Computed values

pre-reaction complex of the gas-phase protolysis TaF5 + H2O2 → Ta(OOH)F4 + HF, total electron spin 0 by PW6B95-D3(BJ)//ωB97X-D3(BJ) (remark: not checked against measurements) -> enthalpy at 298 K with respect to the infinitely separated reactants -75.7 kJ/mol
product complex of the gas-phase silylation Cu(P(CH3)3)(acac) + SiH4 → Cu(P(CH3)3)(SiH3) + Hacac, singlet; Hacac: acetylacetone (enol), acac: acetylacetonate by PW6B95-D3(BJ)//ωB97X-D3(BJ) (remark: not checked against measurements) -> enthalpy at 298 K with respect to the infinitely separated reactants 38.2 kJ/mol
the product complex of the gas-phase ligand exchange Ir(acac)(CO)2 + SiH3N(CH3)2 → Ir(N(CH3)2)(CO)2 + SiH3OC(CH3)(CHC(CH3)(O)), singlet; acac: acetylacetonate by ωB97M-V//ωB97X-D3(BJ) (remark: not checked against measurements) -> enthalpy at 298 K with respect to the infinitely separated reactants 69.3 kJ/mol
reactant complex of the gas-phase abstraction Ir(EtCp)(chd) + CH3 → Ir(cyclo[C(CH2CH2)CHCHCHCH])(chd) + CH4, doublet; chd: 1,3-cyclohexadiene by r2SCAN-D4//ωB97X-D3(BJ) (remark: not checked against measurements) -> enthalpy at 298 K with respect to the infinitely separated reactants -3.9 kJ/mol
product-side complex in the gas-phase protolytic ligand exchange TaF5 + HI → TaF4I + HF, total electron spin 0 by r2SCAN-D4//ωB97X-D3(BJ) (remark: not checked against measurements) -> enthalpy at 298 K with respect to the infinitely separated reactants 15.3 kJ/mol
the reactant complex of the gas-phase reaction MoOF4 + Si(OH)(OSiH3)3 → MoO(OSi(OSiH3)3)F3 + HF, singlet; second reactant: a molecular model of a lone silanol; surface modeled: silica by r2SCAN-D4//ωB97X-D3(BJ) (remark: not checked against measurements) -> enthalpy at 298 K with respect to the infinitely separated reactants -72.6 kJ/mol
reaction intermediate of MoF5 + AlCl3 → MoClF4 + AlCl2F (ligand exchange, gas phase), doublet, with both the old and the new bonds by PBE0-D3(BJ)//ωB97X-D3(BJ) (ωB97X-V for some structures) (remark: not checked against measurements) -> enthalpy at 298 K with respect to the infinitely separated reactants -143.2 kJ/mol
product complex of the gas-phase protolysis Ru(C2H5)Cp(CO)2 + N2H4 → Ru(NH2NH)(C2H5)(CO)2 + CpH, total electron spin 0 by r2SCAN-D4//ωB97X-D3(BJ) (remark: not checked against measurements) -> enthalpy at 298 K with respect to the infinitely separated reactants 45.4 kJ/mol
product-side complex in the gas-phase protolytic ligand exchange Rh(CH2CHCH2)(CO)2 + CH3OH → Rh(CH3O)(CO)2 + CH3CHCH2, total electron spin 0 by ωB97M-V//ωB97X-D3(BJ) (remark: not checked against measurements) -> enthalpy at 298 K with respect to the infinitely separated reactants 5.9 kJ/mol
precursor complex for gas-phase conversion of MoOF4 and HOSiH2OSiH2OH into MoO(OSiH2OSiH2OH)F3 and HF, singlet; second reactant: a molecular model of a pair of neighbouring silanols; surface modeled: silica by r2SCAN-D4//ωB97X-D3(BJ) (remark: not checked against measurements) -> enthalpy at 298 K with respect to the infinitely separated reactants -75.8 kJ/mol
the product complex of the gas-phase reaction C6H5NH2 + Si(OCH3)(OSiH3)3 → Si(OH)(OSiH3)3 + C6H5NHCH3, singlet; second reactant: a molecular model of a methoxy group; surface modeled: silica by PW6B95-D3(BJ)//ωB97X-D3(BJ) (remark: not checked against measurements) -> enthalpy at 298 K with respect to the infinitely separated reactants -69.3 kJ/mol
product complex of the gas-phase reaction MoOCl4 + Si(OCH3)(OSiH3)3 → MoO(OSi(OSiH3)3)Cl3 + CH3Cl, singlet; second reactant: a molecular model of a methoxy group; surface modeled: silica by r2SCAN-D4//ωB97X-D3(BJ) (remark: not checked against measurements) -> enthalpy at 298 K with respect to the infinitely separated reactants -75.6 kJ/mol
reactant complex of the gas-phase abstraction Ir(acac)(CO)2 + NH2 → Ir(CH3C(O)CHC(CH2)O)(CO)2 + NH3, doublet; acac: acetylacetonate by r2SCAN-D4//ωB97X-D3(BJ) (remark: not checked against measurements) -> enthalpy at 298 K with respect to the infinitely separated reactants -12.0 kJ/mol
entrance-channel complex for gas-phase formation of Cu(SiCl3) from CuCl and SiCl2 by insertion, total electron spin 0 by PW6B95-D3(BJ)//ωB97X-D3(BJ) (remark: not checked against measurements) -> enthalpy at 298 K with respect to the infinitely separated reactants -145.9 kJ/mol
pre-reaction complex of the gas-phase protolysis AlH(CH3)2 + N2H4 → Al(NH2NH)(CH3)2 + H2, total electron spin 0 by r2SCAN-D4//ωB97X-D3(BJ) (remark: not checked against measurements) -> enthalpy at 298 K with respect to the infinitely separated reactants -114.3 kJ/mol
entrance-channel complex for gas-phase formation of Ir(SiH2Cl)(CO)3 from IrCl(CO)3 and SiH2 by insertion, total electron spin 0 by ωB97M-V//ωB97X-D3(BJ) (remark: not checked against measurements) -> enthalpy at 298 K with respect to the infinitely separated reactants -156.8 kJ/mol